{"formula": "La2CuGa4Al3", "sg": "P-4m2", "case": "neutral Al vacancy (5-fold site), 30-atom cell", "xc": "HSE", "remark": "doubtful: the average over energy may be far from the value at the Fermi level itself, and can even change the other way", "average DOS within approximately ±0.4 eV of the Fermi level [states/eV per atom]": 0.242}
{"formula": "MnPt5P", "sg": "P4/mmm, #123", "case": "neutral Mn-site vacancy, periodic cell with 28 atoms", "xc": "HISS", "net spin magnetic moment per cell [μB]": 16.32, "largest on-site spin moment [μB]": 4.529}
{"formula": "TiCu2Al", "sg": "P4mm, #99", "case": "neutral Cu-site vacancy (next to 1 Al, 4 Cu and 4 Ti), periodic cell with 48 atoms", "xc": "r²SCAN", "average DOS within approximately ±0.4 eV of the Fermi level [states/eV per atom]": 0.447}
{"formula": "Al2SiTe", "sg": "I-42d, #122", "xc": "LDA", "hole eff. mass (directional harmonic avg.) [m_0]": 0.236}
{"formula": "Cr5Al", "sg": "Cmmm", "case": "(100) surface, 8.2 Å film", "xc": "SevenNet-l3i5 (machine-learned potential)", "surface energy per unit area [J/m²]": 2.9}
{"formula": "ScMnFeCoC", "sg": "Pmmm, #47", "xc": "PBEsol+DMFT", "largest long-lived d-shell local moment in the paramagnetic state [μB]": 1.352, "largest unscreened (instantaneous) d-shell local moment [μB]": 2.244, "quasiparticle mass enhancement 1/Z": 2.553}
{"formula": "Ga4AlAs4Sb", "sg": "R3m", "xc": "SevenNet-l3i5 (machine-learned potential)", "bulk modulus B [GPa]": 57}
{"formula": "Mo4CrW3Mn4Al4", "sg": "P-43m, #215", "xc": "GGA-PBEsol", "remark": "not the ground state", "cell volume per atom [Å³ per atom]": 14}